Simulation summary

Q: What does HSEsol give for Li substituting for In (6-fold site) in In3Pd2 [P-3m1] (1/18 substitution) (remark: doubtful)?
A: The density of states N(E) averaged over approximately EF ± 0.4 eV is 0.232 states/eV per atom.

Q: What does SG4 give for CuAl2-type NiTa2?
A: The density of states N(E) averaged over approximately EF ± 0.4 eV is 0.926 states/eV per atom.

Q: What does r2SCAN give for Sn4Cu3AgCa2 [P-4m2]?
A: The density of states N(E) averaged over approximately EF ± 0.4 eV is 0.368 states/eV per atom.

Q: What does r2SCAN give for Mn substituting for Ti in Ni3Pt3Ti2 [Pmmm] (1/8 substitution)?
A: The density of states N(E) averaged over approximately EF ± 0.4 eV is 0.400 states/eV per atom, the near-EF spin polarization is -13.66 %, the net μ_spin per cell is 5.687 Bohr magnetons and the highest spin moment of any atom is 4.157 Bohr magnetons.

Task: estimate the WC result for a neutral missing Pt atom in AgPtMo6 [Pm-3] (32-atom host supercell).
Answer: density of states N(E) averaged over approximately EF ± 0.4 eV 0.921 states/eV per atom

Q: What does r²SCAN+SOC give for a neutral missing Ba atom in ordered BaCu2Sn0.5Ge1.5 [P-4m2] (30-atom host supercell)?
A: The density of states N(E) averaged over approximately EF ± 0.4 eV is 0.483 states/eV per atom.

Q: What does HSE06+D3(BJ) give for a neutral Te vacancy (site 5 of 7) in HfZr3SeTe7 [Pm] (24-atom cell)?
A: The density of states N(E) averaged over approximately EF ± 0.4 eV is 0.302 states/eV per atom.

Task: estimate the HISS result for Ga2RhSc3 [P4/mmm].
Answer: density of states N(E) averaged over approximately EF ± 0.4 eV 0.330 states/eV per atom

Task: estimate the WC result for Pd2NiAu3Sn6 [C2/m].
Answer: density of states N(E) averaged over approximately EF ± 0.4 eV 0.401 states/eV per atom

Q: What does PBEsol give for La substituting for Y in Pt3FeY2Si4 [C222] (1/6 substitution)?
A: The density of states N(E) averaged over approximately EF ± 0.4 eV is 0.466 states/eV per atom.

Task: estimate the r2SCAN result for Ni5Fe2 [R-3m].
Answer: density of states N(E) averaged over approximately EF ± 0.4 eV 0.968 states/eV per atom, near-EF spin polarization -71.02 % and highest spin moment of any atom 2.874 Bohr magnetons

Q: What does AM05 give for Ga9Au10Zn2Sb9 [P3] (distant dopant pair)?
A: The density of states N(E) averaged over approximately EF ± 0.4 eV is 0.369 states/eV per atom.

Q: What does MS0 give for neutral O at an interstitial site in SnMo2WS8 [P3m1] (36-atom host supercell)?
A: The density of states N(E) averaged over approximately EF ± 0.4 eV is 0.077 states/eV per atom.

Q: What does LDA give for Cd substituting for Al in AlAg6Mg [P4/mmm] (1/4 substitution)?
A: The density of states N(E) averaged over approximately EF ± 0.4 eV is 0.286 states/eV per atom.

Q: What does r2SCAN give for Cd substituting for Mg in Pt5MgAs [P4/mmm] (1/4 substitution)?
A: The density of states N(E) averaged over approximately EF ± 0.4 eV is 0.421 states/eV per atom.

Task: estimate the optB88-vdW result for SnIn5Au3 [P3m1].
Answer: density of states N(E) averaged over approximately EF ± 0.4 eV 0.348 states/eV per atom

Task: estimate the r²SCAN+rVV10 result for Ru substituting for Co (site 1 of 3) in Co5La2B4 [Fmmm] (1/15 substitution).
Answer: density of states N(E) averaged over approximately EF ± 0.4 eV 0.361 states/eV per atom

Task: estimate the vdW-DF2 result for Ga3ZnRh4Sr2 [C222].
Answer: density of states N(E) averaged over approximately EF ± 0.4 eV 0.361 states/eV per atom

Task: estimate the HSE06 result for In substituting for Cu in CuLaO3 [R-3c] (1/8 substitution) (remark: doubtful: the cells may differ in a second way, such as a distortion that only some of them made, so their differences needn't come from the stated change).
Answer: density of states N(E) averaged over approximately EF ± 0.4 eV 0.120 states/eV per atom

Q: What does HSE06 give for In2AlTe4 [I-42m] (remark: doubtful: it relaxed to a cell whose proportions differ from the given one's by over 8%)?
A: The density of states N(E) averaged over approximately EF ± 0.4 eV is 0.300 states/eV per atom.

Task: estimate the r2SCAN result for Zn substituting for Cu (site 2 of 2) in famatinite Cu3SbS4 [I-42m] (1 in 12).
Answer: density of states N(E) averaged over approximately EF ± 0.4 eV 0.279 states/eV per atom

Q: What does PBEsol give for Ni substituting for Co (site 3 of 3) in Co3Ta [I4/mmm] (1/24 substitution)?
A: The density of states N(E) averaged over approximately EF ± 0.4 eV is 1.252 states/eV per atom.

Q: What does r2SCAN give for MgLaNi2Ga2 [P-3m1]?
A: The density of states N(E) averaged over approximately EF ± 0.4 eV is 0.585 states/eV per atom.

Q: What does GFN1-xTB (tight binding) give for a neutral missing S atom (site 4 of 4) in WNbS2Se2 [Cm] (24-atom host supercell)?
A: The density of states N(E) averaged over approximately EF ± 0.4 eV is 0.511 states/eV per atom.